First-principles data

crystal & space group & method & rms displacement along one axis at 0 K (Ca) [Å] & rms displacement along one axis at 0 K (Fe) [Å] & rms displacement along one axis at 0 K (O) [Å] \\
\hline
Ca2Fe2O7 & Imma, no. 74 & r²SCAN+U & 0.052 & 0.036 & 0.057 \\